Computed values

With HSE, we obtain for Zn2Cu4SiGeS8 (space group #5) (+1% axial strain in the [010] direction) a calculated minimum direct energy gap of 2.325 eV. Calculations on NiAs-type ScTe (space group P63/mmc) (+1.5% shear strain between [1-100] and [11-20]) with GGA-PBEsol (remark: doubtful) yield an avg. Fermi velocity vF of 3.145 10⁵ m/s. With r2SCAN+D3(BJ), we obtain for C6H11NO2 (space group #33) (pressurized to 4 GPa) an average electron effective mass of 1.88 m₀. Calculations on RuLaCa2O6 (space group #2) with M05-2X yield a magnetization M of 0.30 Bohr magnetons per atom. With r²SCAN, we obtain for Hg5Se4Te (space group #160) (-1.5% (0001) biaxial strain) a total energy per atom referenced to zero strain of 3.433 meV per atom and a ⟨σ∥⟩ (tension positive) of -1.172 GPa. Calculations on CrNb2TaN4 (space group #160) with BEEF-vdW yield a mean atomic volume of 10.4 Å^3/atom. Calculations on Rh8Cu (space group I4/mmm) (at 4 GPa) with r²SCAN yield a calculated E_gap of 0.00 eV. Calculations on Ag2MnGeSe4 (space group I-42m) with LDA yield a mean density of states in a window of roughly ±0.2 eV centred on EF of 0.150 states/eV per atom, a spin polarization ratio near the Fermi energy of 50.91 % and a largest local spin magnetic moment μ_spin of 4.111 μB. With r²SCAN, we obtain for Rh2MgCaSi2 (space group #164) a mean density of states in a window of roughly ±0.2 eV centred on EF of 0.541 states/eV per atom. Calculations on Ni2Cu2Co (space group #107) with r²SCAN yield a mean density of states in a window of roughly ±0.2 eV centred on EF of 0.818 states/eV per atom, a spin polarization ratio near the Fermi energy of -52.13 % and a largest local spin magnetic moment μ_spin of 1.921 μB. Calculations on Ni4Sc8InLi3 (space group #139) with PET-OMat-S (machine-learned potential) yield an elastic stiffness c44 of 36.83 GPa, a Hill-averaged Poisson ratio of 0.284, a longitudinal wave velocity of the polycrystalline aggregate of 3.963 km/s, a vt (polycrystal) of 2.177 km/s and a θD^el of 270.9 K. With HSE06+D3, we obtain for C3H3BrN2S3 (space group #11) a calculated E_gap of 2.50 eV. With GGA-PBEsol, we obtain for Fe2Pt7 (space group Fmmm) a magnetization M of 0.91 Bohr magnetons per atom. With rigid-ion Morse (force field), we obtain for Cu2O (space group #224) (+4.5% [110]/[001] shear strain) a total energy per atom referenced to zero strain of 1.640 meV per atom and a shear component of the stress tensor of 0.916 GPa. Calculations on Cd2Cu4Ge2SeSTe6 (space group #8) (+3% (001) biaxial strain) with GGA-PBEsol yield a total energy per atom referenced to zero strain of 13.18 meV per atom and a ⟨σ∥⟩ (tension positive) of 2.677 GPa. With GGA-PBEsol, we obtain for CuPdPtCo (space group #99) (up-up-down magnetic order) an average nearest-neighbor distance ⟨dNN⟩ of 2.597 Å.